crystal; symmetry; method; elastic constant C11 [GPa]; elastic constant C12 [GPa]; elastic constant C13 [GPa]; elastic constant C33 [GPa]; elastic constant C44 [GPa]; elastic constant C66 [GPa]
Y4PS3; I4/mmm; r²SCAN; 235; 29.2; 28.9; 223; 38.4; 38.4